{"compound": "Mg3SeTe2", "space_group": "Imm2", "method": "DFT-PBEsol", "Debye temperature (elastic) [K]": 199.1}
{"compound": "orthorhombic In₅P₄Sb", "space_group": "Imm2", "method": "PET-MAD-S 1.6 (machine-learned potential)", "Debye temperature (elastic) [K]": 260.9}
{"compound": "trigonal strontium cerate", "space_group": "P3m1", "method": "PBE+U", "Debye temperature (elastic) [K]": 290.3}
{"compound": "trigonal AlAsBN", "space_group": "P3m1", "method": "DFT-r2SCAN", "Debye temperature (elastic) [K]": 735.4}
{"compound": "wurtzite beryllium selenide", "method": "PET-OMat-S (machine-learned potential)", "Debye temperature (elastic) [K]": 458.1}
{"compound": "orthorhombic As₂BIn₂Sb", "space_group": "Imm2", "method": "DFT-PBEsol", "Debye temperature (elastic) [K]": 283.8}
{"compound": "hcp titanium", "method": "DFT-r2SCAN", "Debye temperature (elastic) [K]": 451.8, "expt.": "Debye temperature 415 K (α, A3)"}
{"compound": "cubic BiFeRu₂", "space_group": "Fm3̄m", "method": "DFT-PBE", "Debye temperature (elastic) [K]": 292.9}
{"compound": "Mo", "space_group": "Im-3m", "method": "DFT-PBEsol", "Debye temperature (elastic) [K]": 467.2, "expt.": "Debye temperature 460 K (calorimetric, natural isotopic composition)"}
{"compound": "orthorhombic silver selenide", "space_group": "Cmcm", "system": "started as Pnma", "method": "SevenNet-0 (machine-learned potential)", "Debye temperature (elastic) [K]": 117.6, "expt.": "Ag2Se (P212121): Debye temperature 141 K (298 K)"}
{"compound": "hexagonal gallium phosphide", "method": "DFT-PBEsol", "Debye temperature (elastic) [K]": 429.7, "expt.": "GaP (zincblende, F-43m): Debye temperature 460 K (0 K)"}
{"compound": "monoclinic Al₄AsP₂Sb", "space_group": "Cm", "method": "GFN1-xTB (tight binding)", "Debye temperature (elastic) [K]": 347.8}
{"compound": "w-boron nitride", "space_group": "P6₃mc", "method": "DFT (LDA)", "Debye temperature (elastic) [K]": 1936, "expt.": "Debye temperature 1460 K (w-BN (wurtzite))"}
{"compound": "perovskite rubidium manganese fluoride", "method": "DFT-r2SCAN", "Debye temperature (elastic) [K]": 381.2, "expt.": "Debye temperature 376.6 K (perovskite (cubic), 295 K, from elastic constants, from room-temperature elastic constants, Hill average)"}
{"compound": "monoclinic Ga₃In₂Sb₅", "space_group": "C2", "method": "SevenNet-l3i5 (machine-learned potential)", "Debye temperature (elastic) [K]": 177.8}
{"compound": "double perovskite Ba2ScNbO6", "space_group": "Fm-3m", "method": "DFT-PBE", "Debye temperature (elastic) [K]": 536.4}